DFT results

Q: What does r2SCAN+rVV10 give for MnPSe<sub>4</sub> (C2/m)?
A: The DOS within ~0.2 eV of E<sub>F</sub> is 0.269 states/eV per atom, the spin polarization near the Fermi level is -5.89 % and the largest atomic spin magnetic moment is 3.123 μ_B.

Task: estimate the DFT-HSE06 result for neutral interstitial Cd (Cd<sub>i</sub>) in Cd<sub>3</sub>HgSe<sub>3</sub>Te (P3m1) (32 atoms/cell).
Answer: computed largest E<sub>g</sub> near the Fermi energy 0.461 eV and computed electronic gap between occupied and empty levels 0.461 eV

Q: What does DFT-r2SCAN give for the (11-20) surface of Ga2Al2P3As (P3m1) (7.8 Å film)?
A: The electron affinity (EA) is 3.71 eV.

Q: What does DFT-r2SCAN give for a (10-10) slab of Ge<sub>3</sub>La<sub>2</sub>Mg<sub>6</sub> (thickness ≈ 7 Å, indices referred to the ordered cell)?
A: The work function is 3.69 eV.

Task: estimate the DFT-PBEsol result for a (1 0 0)-oriented surface of AlCu<sub>2</sub>Se<sub>2</sub>Te (Cmc2<sub>1</sub>) (5.9 Å slab).
Answer: work function 5.46 eV

Q: What does DFT-r2SCAN give for As<sub>4</sub>NiPdSr<sub>2</sub> (Amm2)?
A: The formation energy per atom is -0.85 eV per atom.

Task: estimate the DFT-HSE06 result for Sc substituting for La in LiLa2FeO6 (R-3) (1 in 8) (remark: not the ground state).
Answer: computed largest E<sub>g</sub> near the Fermi energy 2.363 eV, computed electronic gap between occupied and empty levels 2.363 eV, net μ<sub>spin</sub> per cell 12 μ_B and largest atomic spin magnetic moment 2.805 μ_B

Task: estimate the HSEsol result for the (110) surface of TaRhAl2 (P4/mmm) (16.5 Å film).
Answer: work function 4.47 eV

Task: estimate the DFT-PBEsol result for a (0 1 0)-oriented surface of FTl (Pmmn) (17.8 Å slab).
Answer: IP 5.31 eV

Q: What does DFT (LDA) give for the (100) surface of UAsS (P4/nmm) (5.7 Å film)?
A: The work function is 3.91 eV.

Q: What does DFT-r2SCAN give for the neutral O vacancy (VO) in OPRuY (P4/nmm) (32 atoms/cell)?
A: The DOS within ~0.4 eV of E<sub>F</sub> is 0.249 states/eV per atom.

Q: What does DFT (LDA) give for Ga2TeS (P63mc)?
A: The average volume per atom is 24.7 Å³ per atom.

Q: What does r2SCAN+D3(BJ)-ATM+SOC give for In<sub>3</sub>Ir<sub>2</sub>Sc<sub>3</sub> (P-62m) (remark: doubtful: it includes the strain energy of another functional's geometry)?
A: The formation energy per atom is -0.77 eV per atom.

Task: estimate the DFT-HSE06 result for a (0 0 1)-oriented surface of GdInO<sub>3</sub> (Pnma) (8.3 Å slab).
Answer: magnetic moment 1.40 μB per atom

Task: estimate the r2SCAN+D3(BJ) result for a sheet of Sn2S2SeTe (Pm) (1 layer).
Answer: computed minimum direct band gap 0.249 eV

Q: What does DFT (LDA) give for a neutral Ag vacancy (8-fold site) in Mg5Ag4Cu (P4/mmm) (40-atom cell)?
A: The DOS within ~0.4 eV of E<sub>F</sub> is 0.293 states/eV per atom.

Task: estimate the DFT-r2SCAN result for a (1 1 0)-oriented surface of Mo<sub>3</sub>NbTa<sub>2</sub> (P4/mmm) (9.0 Å slab).
Answer: mean NN distance 2.721 Å, slab thickness between the outermost nuclei 6.768 Å and minimum distance between any two atoms 2.695 Å

Task: estimate the DFT-r2SCAN result for Ba<sub>4</sub>Ge<sub>9</sub>SiSn<sub>2</sub> (Cm).
Answer: DOS within ~0.4 eV of E<sub>F</sub> 0.379 states/eV per atom

Q: What does PET-MAD-S 1.6 (machine-learned potential) give for a (10-10)-oriented surface of HfPo (P6<sub>3</sub>/mmc) (9.6 Å slab)?
A: The surface energy γ is 0.36 J m⁻².

Q: What does HSE12s give for Ge-site In (InGe) in L12 GeNi<sub>3</sub> (1-in-8 replacement)?
A: The DOS within ~0.4 eV of E<sub>F</sub> is 0.517 states/eV per atom.

Task: estimate the SOGGA result for Pb substituting for Al in PdAl2 (Fm-3m) (1 in 32) (remark: doubtful).
Answer: ΔE<sub>sub</sub> 1.10 eV

Q: What does HSEsol give for a (1 0 0)-oriented surface of Ge<sub>3</sub>N<sub>4</sub>O<sub>3</sub>Y<sub>2</sub> (P-42<sub>1</sub>m) (7.8 Å slab)?
A: The computed minimum direct band gap is 2.022 eV.

Q: What does DFT-r2SCAN give for Hf substituting for Ti in TiCoSi (P-62m) (1 in 9) (remark: doubtful: the average over energy may be far from the value at the Fermi level itself, and can even change the other way)?
A: The DOS within ~0.4 eV of E<sub>F</sub> is 0.621 states/eV per atom.

Task: estimate the DFT-HSE06 result for Mg-site In (InMg) in Cd<sub>3</sub>MgPo<sub>4</sub> (I-42m) (1-in-4 replacement).
Answer: largest atomic spin magnetic moment 0.054 μ_B

Q: What does DFT-PBEsol give for the (010) surface of Pb3S2Se (P21/m) (8.4 Å film)?
A: The computed E<sub>gap</sub> is 1.17 eV.

Task: estimate the rev-vdW-DF2 result for a (1 1 0)-oriented surface of MgSnSr<sub>2</sub> (Fm-3m) (8.5 Å slab) (remark: doubtful).
Answer: work function 3.23 eV

Q: What does r2SCAN+rVV10 give for the (001) surface of Pt4Ag (C2/m) (12.0 Å film)?
A: The work function is 5.81 eV.

Task: estimate the r2SCAN+SOC result for Sn-site Bi (BiSn) (site 2 of 3) in AgLa<sub>2</sub>Pt<sub>3</sub>Sn<sub>4</sub> (P-4m2) (1-in-16 replacement).
Answer: DOS within ~0.4 eV of E<sub>F</sub> 0.441 states/eV per atom

Task: estimate the DFT-PBEsol result for a (1 0 0)-oriented surface of NbO<sub>4</sub>V (P-42<sub>1</sub>m) (9.4 Å slab).
Answer: surface energy γ 1.06 J m⁻²

Task: estimate the DFT-PBEsol result for the (010) surface of CoPt3Ni3 (Imm2) (7.2 Å film).
Answer: magnetic moment 0.73 μB per atom

Q: What does SCAN+rVV10 give for a (1 0 0)-oriented surface of AsSSc (P4/nmm) (9.1 Å slab)?
A: The work function is 5.07 eV.

Q: What does DFT-r2SCAN give for a neutral I interstitial in LiAg3I4 (I-42m) (32-atom cell)?
A: The displacement d<sub>max</sub> of the most displaced host atom is 2.807 Å.